Computed values

Compound  Case  Theory  Remark  log₁₀ of the Arrhenius prefactor for the surface reaction starting from the adsorbed state, in s⁻¹, at 250 °C  Decadic logarithm of the rate coefficient in s⁻¹ for reaction out of the adsorbed state at 250 °C
disordered RuO2 layer on Ru(0001), with 3.8 OH per nm² (a model of ruthenium's native oxide)  reaction O-H* + Ru(tmm)(CO)3 → O-Ru(CO)3(tmm·H)* (Ru(tmm)(CO)3 = tricarbonyl(trimethylenemethane)ruthenium) at a full inhibitor layer of (dimethylamino)trimethylsilane (bound by SiMe3(NMe2) + H* → SiC3H9* + C2H7N; 2.5 per nm²), less one molecule per cell,, 1.57 nm² cell, gas at 10 Pa  transition-state theory on r2SCAN+rVV10  not checked against measurements; one patch of a glass that a learned potential made; other bonds change too; with estimated vibrations  13.1  0.4
bare TiN(100)  reaction Si(nBu)(OH)3 → Si(nBu)(OH)2* + OH* (Si(nBu)(OH)3 = butyltrihydroxysilane), 1.16 nm² cell, gas at 10 Pa  transition-state theory on r2SCAN+rVV10  this method missed its lab check on sticking probabilities; with estimated vibrations  13.3  6.5
a-Si3N4 with an areal density of 4.3 per nm² for NH2 and 4.3 per nm² for NH  reaction [C2F3O2]* + Ru(EtCp)2 → EtCp* + [C2F3O2]Ru(EtCp) (Ru(EtCp)2 = bis(ethylcyclopentadienyl)ruthenium) at a full inhibitor layer of CF3COOH (bound by CF3COOH + NH2* → C2O2F3* + NH3; 3.4 per nm²), less one molecule per cell,, A = 1.16 nm², P = 10 Pa  transition-state theory on r2SCAN+rVV10  not checked against measurements; from a constrained structure, not a true saddle; its edge-sharing tetrahedra may be unusually reactive; one patch of a glass that a learned potential made; the slab has a lower form; with estimated vibrations  12.9  -34.9
m-ZrO2(-111) hydroxylated with 4.5 bridging OH nm⁻²  reaction O-H* + MoOF4 → O-MoF4(OH)*, A = 1.33 nm², P = 10 Pa  transition-state theory on r2SCAN+rVV10  this method missed its lab check on sticking probabilities; includes a rearrangement of the surface; other bonds change too; with estimated vibrations  12.9  -1.1